| Compound | Functional | Remark | Migration barrier of the Ag self-interstitial (along [11-4]) [eV] |
|---|---|---|---|
| Ag self-diffusion in the plane of the Σ9 (221)[1-10] symmetric tilt GB of fcc Ag | PBEsol | the same calculation in r2SCAN missed its lab check; may depend on the cell's width | 0.44 |